Computed values

| Formula | Space group | Case | Functional | Volume [Å³ per atom] |
|---|---|---|---|---|
| rhombohedral Al2In3N2P3 | R3m | -1.2% uniaxial strain along [1-100] | PET-OMAD-S (machine-learned potential) | 19 |